DFT results

When the PtCl₂(CO)₂/SiH₃N(CH₃)₂ thermal ALD process for PtSi on Si-terminated PtSi(011) (b < a < c) (doses: 10 Pa for 2 s then 100 Pa for 10 s, with 5 s purges) is calculated with a mean-field microkinetic model on rev-vdW-DF2 (worse than guessing on published processes) (remark: this model missed its lab check; growth from the precursor alone may be false; the model has no sink for the precursor's carbon, so any that stays limits growth; some by-products' volatility is assumed; saturation is unsure, as dense layers rebuild the surface; no growth of PtSi, with solid C favoured; that may be false, as this functional puts deposition too far uphill), the net Pt growth per cycle (100 °C) is 0.00 atoms/nm² and the net Si growth per cycle (100 °C) is 0.00 atoms/nm².